First-principles data

crystal; symmetry; system; theory; remark; result
InGaAlN3; P3m1; -1.6% biaxial strain in the (0001) plane; PBE; -; "energy relative to the unstrained cell 7.858 meV/atom; mean in-plane stress, positive in tension -5.878 GPa"
ordered Si0.5Sn0.5; P-6m2, No. 187; (0001)-plane biaxial strain: -0.8%; TPSS; -; "energy relative to the unstrained cell 1.593 meV/atom; mean in-plane stress, positive in tension -1.166 GPa"
hexagonal diamond Si; -; +1.6% [11-20] uniaxial strain; PBE; -; "energy relative to the unstrained cell 2.616 meV/atom; uniaxial stress, positive in tension 2.548 GPa"
wurtzite InN; P6_3mc, No. 186; (0001)-plane biaxial strain: +1.5%; revPBE+D3(BJ); -; "energy relative to the unstrained cell 4.881 meV/atom; mean in-plane stress, positive in tension 3.370 GPa"
Mg2Si (magnesium silicide); Fm-3m, No. 225; -1.2% [111] uniaxial strain; PET-OMat-S (machine-learned potential); -; "energy relative to the unstrained cell 1.005 meV/atom; uniaxial stress, positive in tension -1.234 GPa"
zinc-blende BP; F-43m, No. 216; -1% [111] uniaxial strain; MACE-MPA-0 (machine-learned potential); -; "energy relative to the unstrained cell 1.240 meV/atom; uniaxial stress, positive in tension -3.432 GPa"
cubic BAs; F-43m; +1.6% uniaxial strain along [001]; MACE-MPA-0 (machine-learned potential); -; "energy relative to the unstrained cell 1.655 meV/atom; uniaxial stress, positive in tension 2.424 GPa"
zinc-blende OZn; -; (111)-plane biaxial strain: +3%; Tersoff (force field); -; "energy relative to the unstrained cell 14.58 meV/atom; mean in-plane stress, positive in tension 6.502 GPa"
WC-type CMo; -; +1.5% [11-20] uniaxial strain; PET-OMat-S (machine-learned potential); -; "energy relative to the unstrained cell 3.542 meV/atom; uniaxial stress, positive in tension 7.468 GPa"
rock-salt MgS; -; under +3% shear between [110] and [001]; PBE; -; "energy relative to the unstrained cell 2.719 meV/atom; shear stress 1.625 GPa"
β-AlLi; -; (001)-plane biaxial strain: -2%; PET-OMat-S (machine-learned potential); -; "energy relative to the unstrained cell 2.621 meV/atom; mean in-plane stress, positive in tension -1.267 GPa"
cubic AlAs; -; -2.25% equibiaxial strain in (001), other strain components zero; PBE+D3(BJ); -; "energy relative to the unstrained cell 12.54 meV/atom; mean in-plane stress, positive in tension -4.071 GPa"
hcp Mg; P63/mmc; +3% biaxial strain in the (0001) plane; r2SCAN; doubtful; energy relative to the unstrained cell 10.10 meV/atom
BaMg2Sb2; P-3m1; +1.6% biaxial strain in the (0001) plane; PBE+D3; -; "energy relative to the unstrained cell 4.192 meV/atom; mean in-plane stress, positive in tension 1.248 GPa"
Ba2ClCuO2; R-3m, No. 166; uniaxial strain ∥ [0001]: +1.5%, transverse dimensions constant; PET-MAD-S 1.6 (machine-learned potential); -; "energy relative to the unstrained cell 1.070 meV/atom; uniaxial stress, positive in tension 0.922 GPa"
C2SiTi; P3m1, No. 156; +1.5% [11-20] uniaxial strain; LDA; -; "energy relative to the unstrained cell 1.915 meV/atom; uniaxial stress, positive in tension 3.568 GPa"